a-Y2O3-Lu2O3 (molar ratio 64:36) / r2SCAN with HSE06's shift (remark: a learned potential made the glass) / computed Tauc band gap 5.180 eV / n(633 nm) 1.991